Computed values

stannite copper cadmium tin selenide, Mn_Sn center, 1 in 4; TM (remark: doubtful: it includes the strain energy of another functional's geometry); energy of substitution 0.48 eV